Compound	Space group	System	Theory	Result	experiment
Au5Cu6Zn	Immm	Hg substituting for Au (site 2 of 3), 1 in 15	r2SCAN	near-Fermi-level density of states (DOS, window half-width ≈ 0.4 eV) 0.282 states/eV per atom	-
GeAsSe	C2/m, no. 12	-	HSE06+D3	calculated min. direct gap 1.361 eV	-
cadmium silicon phosphide chalcopyrite	-	Ge_Cd, 1 in every 10 substituted	HSE06	calculated largest energy gap near the Fermi level 0.930 eV; calculated occupied-unoccupied gap 0.520 eV	undoped CdSiP2 (chalcopyrite, I-42d): band gap = 2.2 eV (0 K)
Sc₂CuSi₃	Fmmm, no. 69	-	r²SCAN+D3(BJ)-ATM	near-Fermi-level density of states (DOS, window half-width ≈ 0.4 eV) 0.325 states/eV per atom	-
inverse spinel nickel ferrite	Imma, no. 74	Ga_Ni, 1 in every 4 substituted	r²SCAN+rVV10	total magnetization of the cell 45 Bohr magnetons; largest on-site spin moment 3.999 Bohr magnetons	-
PdNiAu2Sn6	P21/c	-	MACE-MPA-0 (machine-learned potential)	ΔEf -0.21 eV/atom	-
Au3Ga2Al	Pmmn	-	MACE-MPA-0 (machine-learned potential)	bulk modulus 74 GPa	-
vanadium diselenide (VSe₂)	R3m, no. 160	nanosheet, 2-layer	HISS	calculated bandgap 0.97 eV	-
ZrTiFe₄Zn₄₀	F4̄3m, no. 216	-	WC	near-Fermi-level density of states (DOS, window half-width ≈ 0.4 eV) 0.315 states/eV per atom	-
Mg₂CdZnS₃Te	Pm, no. 6	-	PET-MAD-S 1.6 (machine-learned potential)	ΔEf -1.16 eV/atom	-
SrSnF₆	P312, no. 149	-	RS-DDH	calculated bandgap 11.20 eV	-
ScRhGe	Pnma, no. 62	Ti_Sc, 1 in every 8 substituted	PBEsol	substitution energy E_sub 0.76 eV	-
Sr₂CaI₆	-	V_Ca⁰ in a sheet, calculated in a cell of 45 atoms	r2SCAN	CBM depth below vacuum 5.92 eV	-
Sr₃TiAl₂O₉	P3̄m1, no. 164	V_Sr⁰ (site 2 of 2), calculated in a cell of 45 atoms	optB88-vdW	near-Fermi-level density of states (DOS, window half-width ≈ 0.4 eV) 0.689 states/eV per atom	-
MgPb₂Sn₂S₅	R3m, no. 160	(112̄0) surface, slab thickness = 6.0 Å	HSE06	calculated bandgap 1.02 eV	-
K₂AcLaS₄	P2/m, no. 10	Cuᵢ⁰, calculated in a cell of 32 atoms	HSE06	calculated largest energy gap near the Fermi level 3.225 eV; calculated occupied-unoccupied gap 0.000 eV	-